Task: estimate the HSE06 on r2SCAN+rVV10 geometries result for Pbcn-phase HfO2 with La substituting 6.25% of the cations, compensated by O vacancies at 1.56% of O sites (fully relaxed Hf30La2O63 supercell, one special quasi-random structure) (remark: not checked against measurements).
Answer: highest filled level relative to the polar Pca21 phase's (aligned at the anions) -0.21 eV and lowest empty level relative to the polar Pca21 phase's (aligned at the anions) -0.35 eV

Task: estimate the HSE06 on r2SCAN+rVV10 geometries result for tetragonal (P42/nmc) ZrO2 with Al on 12.5% of the cation sites and F on 6.25% of the anion sites (stress-free, one quasi-random Zr28Al4O60F4 cell) (remark: not checked against measurements; the polar phase is strongly distorted; a more distorted form of the stress-free polar phase is lower).
Answer: highest filled level relative to the polar Pca21 phase's (aligned at the anions) 0.00 eV and lowest empty level relative to the polar Pca21 phase's (aligned at the anions) -0.01 eV

Q: What does HSE06 on r2SCAN+rVV10 geometries give for Gd-doped, O-deficient tetragonal HfO2 (P42/nmc) with Gd on 6.25% of cation sites and compensating vacancies on 1.56% of O sites (fully relaxed Hf30Gd2O63 supercell, one special quasi-random structure) (remark: not checked against measurements; 4f levels left out)?
A: The highest filled level relative to the polar Pca21 phase's (aligned at the anions) is -0.11 eV and the lowest empty level relative to the polar Pca21 phase's (aligned at the anions) is 1.13 eV.

Q: What does HSE06 on r2SCAN+rVV10 geometries give for tetragonal (P42/nmc) HfO2 with Y on 6.25% of the cation sites and compensating vacancies on 1.56% of the O sites (stress-free, one quasi-random Hf30Y2O63 cell) (remark: not checked against measurements)?
A: The highest filled level relative to the polar Pca21 phase's (aligned at the anions) is -0.11 eV and the lowest empty level relative to the polar Pca21 phase's (aligned at the anions) is 1.05 eV.

Q: What does HSE06 on r2SCAN+rVV10 geometries give for the monoclinic P21/c phase of ZrO2 with 3.12% uncompensated vacancies on the O sublattice (supercell of Zr32O62, σ_ij = 0 for all components) (remark: not checked against measurements)?
A: The highest filled level relative to the polar Pca21 phase's (aligned at the anions) is 0.59 eV and the lowest empty level relative to the polar Pca21 phase's (aligned at the anions) is -0.11 eV.

Task: estimate the HSE06 on r2SCAN+rVV10 geometries result for co-substituted antipolar Pbca-ZrO2 with La at a cation fraction of 3.12% and F at an anion fraction of 1.56% (fully relaxed Zr31LaO63F supercell, one special quasi-random structure) (remark: not checked against measurements).
Answer: highest filled level relative to the polar Pca21 phase's (aligned at the anions) -0.06 eV and lowest empty level relative to the polar Pca21 phase's (aligned at the anions) -0.19 eV

Q: What does HSE06 on r2SCAN+rVV10 geometries give for co-substituted antipolar Pbca-Hf0.5Zr0.5O2 with Y at a cation fraction of 6.25% and F at an anion fraction of 3.12% (fully relaxed Hf15Zr15Y2O62F2 supercell, one special quasi-random structure) (remark: not checked against measurements)?
A: The highest filled level relative to the polar Pca21 phase's (aligned at the anions) is -0.11 eV and the lowest empty level relative to the polar Pca21 phase's (aligned at the anions) is -0.16 eV.

Task: estimate the HSE06 on r2SCAN+rVV10 geometries result for the tetragonal polymorph of ZrO2 (P42/nmc) with silicon replacing 6.25% of the host cations (fully relaxed Zr30Si2O64 supercell, one special quasi-random structure) (remark: not checked against measurements).
Answer: highest filled level relative to the polar Pca21 phase's (aligned at the anions) -0.12 eV and lowest empty level relative to the polar Pca21 phase's (aligned at the anions) 0.18 eV

Task: estimate the HSE06 on r2SCAN+rVV10 geometries result for the nonpolar orthorhombic Pbcn polymorph of HfO2 in which Y occupies 6.25% and Sc occupies 6.25% of the metal sites while vacancies on 3.12% of the O sites maintain electroneutrality (fully relaxed Hf28Y2Sc2O62 supercell, one special quasi-random structure) (remark: not checked against measurements).
Answer: highest filled level relative to the polar Pca21 phase's (aligned at the anions) -0.37 eV and lowest empty level relative to the polar Pca21 phase's (aligned at the anions) 0.01 eV

Q: What does HSE06 on r2SCAN+rVV10 geometries give for P21/c Hf0.5Zr0.5O2 with 9.38% of the cations replaced by Ce (fully relaxed Zr15Hf14Ce3O64 supercell, one special quasi-random structure) (remark: not checked against measurements)?
A: The highest filled level relative to the polar Pca21 phase's (aligned at the anions) is -0.01 eV and the lowest empty level relative to the polar Pca21 phase's (aligned at the anions) is 0.10 eV.

Task: estimate the HSE06 on r2SCAN+rVV10 geometries result for monoclinic P21/c HfO2 with 6.25% Al substitution on the cation sublattice and, on the O sublattice, 1.56% charge-compensating plus 1.56% uncompensated vacancies (fully relaxed Hf30Al2O62 supercell, one special quasi-random structure) (remark: not checked against measurements).
Answer: highest filled level relative to the polar Pca21 phase's (aligned at the anions) -0.43 eV and lowest empty level relative to the polar Pca21 phase's (aligned at the anions) 0.11 eV

Task: estimate the HSE06 on r2SCAN+rVV10 geometries result for Pbcn-phase HfO2 with Ca substituting 3.12% of the cations, compensated by O vacancies at 1.56% of O sites (fully relaxed Hf31CaO63 supercell, one special quasi-random structure) (remark: not checked against measurements).
Answer: highest filled level relative to the polar Pca21 phase's (aligned at the anions) -0.29 eV and lowest empty level relative to the polar Pca21 phase's (aligned at the anions) -0.20 eV

Q: What does HSE06 on r2SCAN+rVV10 geometries give for non-polar orthorhombic (Pbcn) HfO2 with Al on 6.25% of the cation sites and F on 3.12% of the anion sites (stress-free, one quasi-random Hf30Al2O62F2 cell) (remark: not checked against measurements)?
A: The highest filled level relative to the polar Pca21 phase's (aligned at the anions) is -0.28 eV and the lowest empty level relative to the polar Pca21 phase's (aligned at the anions) is 0.01 eV.

Task: estimate the HSE06 on r2SCAN+rVV10 geometries result for antipolar orthorhombic (Pbca) Hf0.5Zr0.5O2 with Ge on 6.25% of the cation sites and uncompensated vacancies on 3.12% of the O sites (stress-free, one quasi-random Hf15Zr15Ge2O62 cell) (remark: not checked against measurements).
Answer: highest filled level relative to the polar Pca21 phase's (aligned at the anions) -0.03 eV and lowest empty level relative to the polar Pca21 phase's (aligned at the anions) 0.06 eV

Q: What does HSE06 on r2SCAN+rVV10 geometries give for Dy:Hf0.5Zr0.5O2 in the antipolar Pbca phase, 12.5 cation% Dy, with compensating V_O on 3.12% of O sites (fully relaxed Hf14Zr14Dy4O62 supercell, one special quasi-random structure) (remark: not checked against measurements; 4f levels left out)?
A: The highest filled level relative to the polar Pca21 phase's (aligned at the anions) is -0.07 eV and the lowest empty level relative to the polar Pca21 phase's (aligned at the anions) is -0.06 eV.

Task: estimate the HSE06 on r2SCAN+rVV10 geometries result for HfO2 + 12.5 at.% Al + 12.5 at.% Nb (cation basis), orthorhombic Pbca, antipolar (fully relaxed Hf24Al4Nb4O64 supercell, one special quasi-random structure) (remark: not checked against measurements).
Answer: highest filled level relative to the polar Pca21 phase's (aligned at the anions) -0.04 eV and lowest empty level relative to the polar Pca21 phase's (aligned at the anions) -0.25 eV